* NiZn3 (I4/mmm): r2SCAN theoretical VBM–CBM gap 0.0 eV
* LiScSeS (R3m): r2SCAN theoretical VBM–CBM gap 1.6 eV